Calculated properties

SrNiFeF7 (#5) by PBE+U -> cell volume per atom 13 Å3/atom